Simulation summary

formula	symmetry	system	theory	result
huanzalaite (magnesium tungstate)	-	-	AMSET without the carriers' screening of phonons (r2SCAN's bands fitted to HSE06's, with spin-orbit coupling)	relative contribution of polar optical phonons to electron scattering in the pure crystal at 900 K 99 %; ratio of the maximum n-type power factor along the best axis to the worst-axis power factor at the same carrier concentration (AMSET, 900 K) 7.2; AMSET power factor at 900 K and optimal electron doping along the most favourable axis 3.0 μW/(cm K²); electrical conductivity at an electron concentration of 10¹⁹ cm⁻³ and 900 K (AMSET) 1 S/cm; electron drift mobility μ computed using AMSET at a carrier density of 10¹⁹ cm⁻³ and 900 K 0.0 cm² V⁻¹ s⁻¹
ZnTe	F-43m	temperature: 900, bands: hse06, carriers: electrons, doping: 19	AMSET without the carriers' screening of phonons (r2SCAN's bands fitted to HSE06's, with spin-orbit coupling)	relative contribution of polar optical phonons to electron scattering in the pure crystal at 900 K 89 %; Fröhlich scattering rate for electrons in the pristine material at 900 K 72.5 per ps; electrical conductivity at an electron concentration of 10¹⁹ cm⁻³ and 900 K (AMSET) 159 S/cm; Seebeck coefficient calculated with AMSET at 900 K and an electron concentration of 10¹⁹ cm⁻³ -217 μV/K
In3AlP4	I-42m	temperature: 900, bands: hse06, carriers: electrons, doping: 19	AMSET without the carriers' screening of phonons (r2SCAN's bands fitted to HSE06's, with spin-orbit coupling)	relative contribution of polar optical phonons to electron scattering in the pure crystal at 900 K 94 %; Fröhlich scattering rate for electrons in the pristine material at 900 K 48.1 per ps; electrical conductivity at an electron concentration of 10¹⁹ cm⁻³ and 900 K (AMSET) 214 S/cm; Seebeck coefficient calculated with AMSET at 900 K and an electron concentration of 10¹⁹ cm⁻³ -215 μV/K